Simulation summary

PBEsol+D3(BJ) predicts that SrCaZnBi₂ intermetallic in Cmc2₁, #36 (remark: doubtful: it includes the strain energy of another functional's geometry) has a ΔE_f of -0.71 eV/atom.

GGA-PBEsol predicts that BaPdHgIn intermetallic in R3m, #160 has a ΔE_f of -0.47 eV/atom.